Computed values

[r2SCAN meta-GGA] CoAl12 (Im-3, #204): reflectance at 450 nm = 78 %, reflectance at 550 nm = 78 %, reflectance at 633 nm = 78 %, reflectance at 650 nm = 78 %